Computed values

Crystal & System & Theory & Remark & Result \\
\hline
wurtzite-structure AlN with 41.7% of its cation sites occupied by Sc & biaxially strained (-3%) (0001) film, single Al28Sc20N48 SQS, coherent polarization reversal through the layered hexagonal phase & DFT (LDA) & not checked against measurements & polarization switching barrier 314.0 meV per formula unit; energy offset of the reversed-polarization state from the starting state, without dopant migration -2.7 meV per formula unit \\
wurtzite-structure Al0.67Sc0.33N with 2.08% of its cation sites occupied by Gd & unstressed, one Al31Sc16GdN48 SQS, +P to −P along the lowest unconstrained path located, 48 f.u. switched & DFT-PBEsol & not checked against measurements & polarization switching barrier 63.5 meV per formula unit \\
HfO2:Mg (Pca2₁, 3.12% cation-site substitution, 1.56% of O sites vacant for charge balance) & zero stress, single Hf31MgO63 SQS, homogeneous polarization switching via the tetragonal phase & HSE06 on r2SCAN+rVV10 geometries & not checked against measurements & polarization switching barrier 62.1 meV per formula unit \\
AlN (wurtzite), Mg content 16.7% and Ta content 8.33% of cation sites & biaxially strained (-3%) (0001) film, single Al36Mg8Ta4N48 SQS, coherent polarization reversal through the layered hexagonal phase & DFT-PBEsol & not checked against measurements & polarization switching barrier 526.1 meV per formula unit; energy offset of the reversed-polarization state from the starting state, without dopant migration 6.1 meV per formula unit; Ps = ΔP/2 along the c axis 141.9 μC/cm2 \\
wurtzite-structure ZnO with 33.3% of its cation sites occupied by Mg & biaxially strained (-2%) (0001) film, single Zn32Mg16O48 SQS, coherent polarization reversal through the layered hexagonal phase & HSE06 on r2SCAN+rVV10 geometries & not checked against measurements & polarization switching barrier 347.7 meV per formula unit \\
wurtzite Al0.75Sc0.25N with O on 12.5% of the anion sites and compensating vacancies on 4.17% of the cation sites & stress-free, one quasi-random Al34Sc12N42O6 cell, lowest unconstrained path found for polarization reversal in 48 formula units & DFT (LDA) & not checked against measurements & polarization switching barrier 67.1 meV per formula unit \\
HfO2 (polar orthorhombic, No. 29) doped with Nb on 6.25% of cation sites and N on 3.12% of anion sites & zero stress, single Hf30Nb2O62N2 SQS, homogeneous polarization switching via the tetragonal phase & r2SCAN+rVV10 & not checked against measurements; the tetragonal structure is distorted & polarization switching barrier 76.3 meV per formula unit; energy offset of the reversed-polarization state from the starting state, without dopant migration -2.2 meV per formula unit; Ps = ΔP/2 along the c axis 53.6 μC/cm2 \\
polar orthorhombic (Pca21) HfO2 with Y on 6.25% of the cation sites and Ta on 6.25% of the cation sites & stress-free, one quasi-random Hf28Y2Ta2O64 cell, lowest unconstrained path found for polarization reversal in 32 formula units & HSE06 on r2SCAN+rVV10 geometries & not checked against measurements & polarization switching barrier 66.5 meV per formula unit \\
wurtzite Al0.83Sc0.17N with Y on 8.33% of the cation sites & stress-free, one quasi-random Al36Sc8Y4N48 cell, lowest unconstrained path found for polarization reversal in 48 formula units & r2SCAN+rVV10 & not checked against measurements & polarization switching barrier 62.6 meV per formula unit \\
HfO2 in the polar orthorhombic Pca2_1 structure with La replacing 6.25% and Sc replacing 6.25% of the cations, charge-balanced by vacancies on 3.12% of the O sites & unstressed, one Hf28La2Sc2O62 SQS, +P to −P along the lowest unconstrained path located, 32 f.u. switched & DFT (LDA) & not checked against measurements & polarization switching barrier 38.9 meV per formula unit \\
wurtzite-structure Al0.67Sc0.33N with 16.7% of its cation sites occupied by La & biaxially strained (0%) (0001) film, single Al24Sc16La8N48 SQS, coherent polarization reversal through the layered hexagonal phase & DFT-PBEsol & not checked against measurements & polarization switching barrier 217.0 meV per formula unit; energy offset of the reversed-polarization state from the starting state, without dopant migration 1.9 meV per formula unit; Ps = ΔP/2 along the c axis 93.6 μC/cm2 \\
ZrO2:Sc (Pca2₁, 6.25% cation-site substitution, 1.56% of O sites vacant for charge balance) & (111) thin film, 0% epitaxial strain, one Zr30Sc2O63 SQS supercell, lowest unconstrained path found for ferroelectric switching of 32 f.u. & DFT (r2SCAN) & not checked against measurements; its saddle is one of uniform reversal & polarization switching barrier 28.8 meV per formula unit \\
polar orthorhombic (Pca21) Hf0.5Zr0.5O2 with Er on 6.25% of the cation sites and compensating vacancies on 1.56% of the O sites & stress-free, one quasi-random Hf15Zr15Er2O63 cell, uniform polarization reversal with the polar and spacer layers swapping roles & DFT (LDA) & not checked against measurements & polarization switching barrier 43.1 meV per formula unit; energy offset of the reversed-polarization state from the starting state, without dopant migration 17.2 meV per formula unit; Ps = ΔP/2 along the c axis 51.4 μC/cm2 \\
polar orthorhombic (Pca21) ZrO2 with La on 3.12% of the cation sites, Ga on 3.12% of the cation sites and compensating vacancies on 1.56% of the O sites & stress-free, one quasi-random Zr30LaGaO63 cell, lowest unconstrained path found for polarization reversal in 32 formula units & DFT-PBEsol & not checked against measurements & polarization switching barrier 20.4 meV per formula unit \\
wurtzite-structure AlN with 8.33% of its cation sites occupied by Sc & biaxially strained (-2%) (0001) film, single Al44Sc4N48 SQS, coherent polarization reversal through the layered hexagonal phase & DFT (LDA) & not checked against measurements & polarization switching barrier 516.7 meV per formula unit; energy offset of the reversed-polarization state from the starting state, without dopant migration 0.0 meV per formula unit \\
cation-codoped polar orthorhombic ZrO2 containing Y (12.5% of cation sites) and Nb (12.5% of cation sites) & unstressed, a single quasi-random Zr24Y4Nb4O64 supercell, uniform P reversal in which polar and spacer layers trade places & DFT (r2SCAN) & not checked against measurements & polarization switching barrier 19.8 meV per formula unit; energy offset of the reversed-polarization state from the starting state, without dopant migration -5.7 meV per formula unit; Ps = ΔP/2 along the c axis 48.8 μC/cm2 \\